DFT results

Crystal, Space group, System, Theory, Remark, Result
clean RuAl(110) slab, -, "surface Ru atom (bonded to 6 Al and 4 Ru, and to C and Al of the adsorbate; 0.2 Å above the adsorbate-free surface's top heavy atom) beside reacted AlMe2Cl (split into C2H6Al (on Ru) and Cl (on Al and Ru)), surface coverage 1.00 nm⁻²", r2SCAN ΔSCF on r2SCAN+rVV10 geometries, "its lab check passed, but had no case like this; its calibration, in a metal, may not carry over; other products may be lower", Fermi-referenced Ru 3d5/2 XPS binding energy calibrated to a single measured peak 278.90 eV
antipolar orthorhombic (Pbca) HfO2 with Nd on 6.25% of the cation sites and compensating vacancies on 1.56% of the O sites, -, "stress-free, one quasi-random Hf30Nd2O63 cell", r2SCAN+rVV10, -, effective coordination number of neodymium 7.0; average bond length lav of Nd 2.364 Å; effective coordination number of hafnium 6.6; average bond length lav of Hf 2.128 Å; effective coordination number of oxygen 3.4; average bond length lav of O 2.133 Å
the reaction HMe-amd* → Me-amd* + H* on Ir(111), -, "HMe-amd: N,N'-dimethylacetamidine, Me-amd: N,N'-dimethylacetamidinate", RPBE//rev-vdW-DF2, not checked against measurements, ΔE of reaction with adsorbates at infinite separation -0.44 eV
otherwise bare (10-10) surface of β-Si₃N₄ with 4.5 Cl adatoms per nm², -, cell area 1.32 nm², HSE06//r2SCAN+rVV10, "a rebuilt layer, which a real surface needn't reach", "shift of the vacuum level from the unmodified surface, relative to the potential deep in the slab 0.20 eV"
a-SiO₂ with an OH site density of 4.1 sites/nm², -, "reaction O-H* + RuO4 → O-RuO3(OH)* at a full inhibitor layer of CF3COOH (bound by CF3COOH + OH* → C2O2F3* + H2O; 3.4 per nm²), less one molecule per cell,, A = 1.45 nm², P = 10 Pa", transition-state theory on r2SCAN+rVV10, not checked against measurements; one patch of a glass that a learned potential made; the slab has a lower form; with estimated vibrations, "Ea(from adsorbed state, 250 °C) in the Arrhenius rate law 1.14 eV; log10 of the frequency factor for reaction of the adsorbed molecule in s⁻¹ at 250 °C 11.2; decadic logarithm of the rate coefficient in s⁻¹ for reaction out of the adsorbed state at 250 °C 0.2; base-10 logarithm of the reverse rate coefficient in s⁻¹ at 250 °C 11.6; log10 of forward reaction events per site per second at 250 °C, disregarding the reverse reaction -7.0"
antipolar orthorhombic (Pbca) ZrO2 with Ca on 3.12% of the cation sites and compensating vacancies on 1.56% of the O sites, -, "clamped to the polar phase's (111) plane at -3% biaxial strain, in its own lowest orientation, one quasi-random Zr31CaO63 cell", HSE06 on r2SCAN+rVV10 geometries, not checked against measurements, "E_HOMO − E_HOMO(polar Pca2_1 film), anion-aligned -0.14 eV; E_CBM − E_CBM(polar Pca21 film), aligned at the anions 0.02 eV"
interstitial hydrogen in amorphous indium gallium zinc oxide (In:Ga:Zn = 1:2:1), -, "-1 charge state, OH with O bonded to Ga (1.85 Å) and Zn×2 (2.10/2.23 Å), d(H···O) = 1.51 Å to the next O", r²SCAN, a learned potential made the glass; this method's wavenumbers just missed their lab check, calculated harmonic O-H stretch frequency 2681 cm^-1; interatomic distance of the O–H bond 1.017 Å; Bader charge on H 0.62 e
gas-phase reaction Ag(hfac)(N2) → Ag(hfac) + N2, -, hfac: hexafluoroacetylacetonato, r2SCAN-D4//PBE0-D3(BJ), not checked against measurements, BDE at 298 K 56.2 kJ/mol
silicon (100)-(2×1) surface in which every dimer carries one OH group and one hydrogen atom (OH always on the same side of the row), -, "(dimethylamino)trimethylsilane adsorbed, supercell area of 1.18 nm²", r2SCAN+rVV10, not checked against measurements, molecular ΔE_ads (negative for binding) -0.81 eV
NiAl, Pm-3m, "(4 4 -1) facet, off-axis (110), non-reconstructed, step termination of lowest PBEsol energy at midpoint μ, min. coordination 7 at Al, aluminum surplus of 0.5 atoms/period after accounting for bulk and terraces", LDA on rescaled PBEsol geometries, not checked against measurements, work function Φ 4.80 eV
single Pt_Si defect 0.5 Å beneath the Si-terminated t-MoSi₂(112) surface, -, -, BEEF-vdW on rescaled rev-vdW-DF2 geometries, the same calculation in rev-vdW-DF2 missed its lab check on pure metals, "substitutional formation energy E_form (Pt supplied by solid platinum, Si removed to solid silicon) -0.31 eV; E_segr from a like site at 4.4 Å depth to this site (negative if exothermic) -2.56 eV"
the reaction MoOI* → MoO* + I* on Mo(111), -, -, harmonic transition-state theory on RPBE//rev-vdW-DF2, -, "log10(k1/s⁻¹), forward step, T = 200 °C 4.5; log10(k1/s⁻¹), forward step, T = 300 °C 5.9; log10(k1/s⁻¹), forward step, T = 400 °C 6.8; 300 °C reverse rate constant per site at unit coverages, log10(k/s⁻¹) 4.9"
bixbyite Dy₂O₃, -, "Mo-for-Dy substitution (Mo_Dy), 8a site, CN = 6 (O), d_avg = 2.28 Å", DD-RSH-CAM, less sure for a partly filled d or f shell; the host's gap may be too wide, transition level ε(−/0) measured from the VBM 6.56 eV; transition level ε(−/0) measured down from the CBM 0.17 eV
"La,F-codoped polar orthorhombic ZrO₂ (Pca2₁) with La on 3.12% of cation sites and F on 1.56% of anion sites", -, "stress-free, single Zr₃₁LaO₆₃F special quasirandom structure, collective polarization reversal through the nonpolar tetragonal intermediate", r²SCAN, not checked against measurements, "ΔEsw (switching barrier) 38.1 meV per formula unit; ΔE between final and initial polarization states, E_final − E_initial, with dopants kept on their original sites 1.5 meV per formula unit; ½ΔP on switching, c-axis component 49.0 μC/cm2"
InGaZnO4, P2/m, "Mg on Zn's site next to Si on Ga's site, Ga and Zn ordered in rows, charge +1", r²SCAN, such values missed their lab check, "O 1s initial-state CLS (binding-energy scale, perfect-crystal reference) of one atom at a distance of 0.8 Å from the defect centre 0.29 eV; O 1s initial-state CLS (binding-energy scale, perfect-crystal reference) of one atom at a distance of 2.3 Å from the defect centre 0.69 eV; O 1s initial-state CLS (binding-energy scale, perfect-crystal reference) of one atom at a distance of 2.4 Å from the defect centre 0.67 eV; O 1s initial-state CLS (binding-energy scale, perfect-crystal reference) of one atom at a distance of 2.5 Å from the defect centre 0.04 eV; O 1s initial-state CLS (binding-energy scale, perfect-crystal reference) of one atom at a distance of 2.6 Å from the defect centre 0.04 eV; O 1s initial-state CLS (binding-energy scale, perfect-crystal reference) of one atom at a distance of 2.8 Å from the defect centre 0.52 eV"
"hydroxylated anatase TiO2(001), with 4.7 terminal OH per nm²", -, "etch step *Ti + *OH + HF(g) + HF(g) → *Ti-F + HF(g) + H2O(g) (HF turning OH into H2O, with a second HF as the proton's relay), 1.28 nm² cell", transition-state theory on ωB97M-V//r2SCAN+rVV10, not checked against measurements; the products lie above the transition state, log10 of the rate constant (s⁻¹) from the adsorbed state at 25 °C 5.3; log10 of the rate constant (s⁻¹) from the adsorbed state at 250 °C 8.0; log10 of the rate constant (s⁻¹) from the adsorbed state at 600 °C 9.4